Computed values

[HSE06 + Boltzmann transport with a constant mean free path] hexagonal YMgGa [P-62m], r2SCAN-optimized geometry (remark: not checked against measurements): orbital contribution to the transverse MR ratio (3-axis avg., B·λ = 100 T·nm) = 2.1 %, orbital contribution to the transverse MR ratio (3-axis avg., B·λ = 1000 T·nm) = 110 %, ordinary (orbital) longitudinal magnetoresistance averaged over three axes at a field–mean-free-path product of 100 T nm = 0.63 %, ordinary (orbital) longitudinal magnetoresistance averaged over three axes at a field–mean-free-path product of 1000 T nm = 13 %
[r²SCAN + Boltzmann transport with a constant mean free path] Heusler LuCu2In [Fm-3m], r2SCAN-optimized geometry (remark: not checked against measurements): orbital contribution to the transverse MR ratio (3-axis avg., B·λ = 100 T·nm) = 1.3 %, orbital contribution to the transverse MR ratio (3-axis avg., B·λ = 1000 T·nm) = 47 %, ordinary (orbital) longitudinal magnetoresistance averaged over three axes at a field–mean-free-path product of 100 T nm = 0.81 %, ordinary (orbital) longitudinal magnetoresistance averaged over three axes at a field–mean-free-path product of 1000 T nm = 14 %
[HSE06 + Boltzmann transport with a constant mean free path] hexagonal MoNiP2 [P63/mmc], r2SCAN-optimized geometry (remark: not checked against measurements): orbital contribution to the transverse MR ratio (3-axis avg., B·λ = 100 T·nm) = 1.4 %, orbital contribution to the transverse MR ratio (3-axis avg., B·λ = 1000 T·nm) = 65 %, ordinary (orbital) longitudinal magnetoresistance averaged over three axes at a field–mean-free-path product of 100 T nm = 0.66 %, ordinary (orbital) longitudinal magnetoresistance averaged over three axes at a field–mean-free-path product of 1000 T nm = 12 %
[r²SCAN + Boltzmann transport with a constant mean free path] rhombohedral Bi3Se4 [R-3m], r2SCAN-optimized geometry (remark: not checked against measurements; without dispersion, so weakly bound layers or chains may lie too far apart): orbital contribution to the transverse MR ratio (3-axis avg., B·λ = 100 T·nm) = 2.3 %, orbital contribution to the transverse MR ratio (3-axis avg., B·λ = 1000 T·nm) = 52 %, ordinary (orbital) longitudinal magnetoresistance averaged over three axes at a field–mean-free-path product of 100 T nm = 1.6 %, ordinary (orbital) longitudinal magnetoresistance averaged over three axes at a field–mean-free-path product of 1000 T nm = 33 %